Simulation summary

Formula, Space group, System, Functional, Work function φ [eV]
Nb4B2SnS, "P-6m2, hexagonal", "(11-20) surface plane, 8.2 Å thin film", GGA-PBEsol, 4.0
Ca3Mg2Ag, "P4/mmm, tetragonal", "(110) surface plane, 7.9 Å thin film", GGA-PBEsol, 3.0
Ni5Ga2Sb, I4/mmm, "(100) surface, 3.7 Å film", HSE06, 4.5
CoPtPdNi, "I-4m2, tetragonal", "(100) surface plane, 7.5 Å thin film", BLYP, 4.8
Mn2Ag2AlS6, "C2/m, monoclinic", "(010) surface plane, 5.1 Å thin film", GGA-PBEsol, 5.3
Ti2W3, "R-3m, rhombohedral", "(0001) surface plane, 13.7 Å thin film", r²SCAN, 3.5
SrAgAl2Si, "Imm2, orthorhombic", "(010) surface plane, 4.4 Å thin film", r²SCAN, 3.5
Rb3O4F, "I4/mmm, tetragonal", "(100) surface plane, 10.1 Å thin film", GGA-PBEsol, 3.6
Rh2WO6, "P42/mnm, tetragonal", "(001) surface plane, 9.0 Å thin film", GGA-PBEsol, 4.5
VPd2NiGe2, "P-4m2, tetragonal", "(001) surface plane, 13.3 Å thin film", GGA-PBEsol, 4.7
BaSr, -, "(10-10) film, about 11 Å thick", GGA-PBEsol, 2.5
Ni2SnSb, "P-6m2, hexagonal", "(11-20) surface plane, 5.9 Å thin film", HSE12s, 4.5
ScZr3In3, -, "(0001) film, about 12 Å thick (on the ordered crystal's own axes)", r²SCAN, 4.0
BaIrAs2, -, "(001) film, about 11 Å thick (on the ordered crystal's own axes), with Ru for the outermost Ir", SG4, 3.2
Ni2Se3S, C2/m, "sheet, 2 layers", LDA, 5.1
Ti2PdN, "R-3m, rhombohedral", "(11-20) surface plane, 4.4 Å thin film", r²SCAN, 3.6
Zr2AuAg, "P4/mmm, tetragonal", "(110) surface plane, 8.6 Å thin film", r²SCAN, 3.7
Pt4Pd5Zn4, "I4/m, tetragonal", "(110) surface plane, 6.8 Å thin film", GGA-PBEsol, 5.0
PtFeO2, "R-3m, rhombohedral", "(11-20) surface plane, 8.3 Å thin film", WC, 4.4
CaCu2As2, "P-3m1, trigonal", "(11-20) surface plane, 8.0 Å thin film", HSE06, 4.4
TiPdSi, "Pnma, orthorhombic", "(010) surface plane, 5.6 Å thin film", r²SCAN, 4.5
LaSc2NO2, P-3m1, "(11-20) surface, 8.0 Å film", r²SCAN, 2.5
ZrAg2In, P4mm, "(110) surface, 9.0 Å film", r²SCAN, 4.0
nickel diselenide, "I41/amd, tetragonal", "(110) surface plane, 9.7 Å thin film", GGA-PBEsol, 4.9